DFT results

According to HISS, interstitial Si near the interface of SiO2 on Si(001) (model 3) (1.0 Å into the amorphous SiO2 from interface 1, bonded to 3 O at charge +2, bonded to 1 H + 3 Si at charge 0, Fermi level at the VBM of Si, against Si) (remark: one site in one model; includes a wider rearrangement of the stack; the defect moves or rebonds away from this site; not checked against measurements) has a formation energy of the defect with charge q = 0 of 1.11 eV.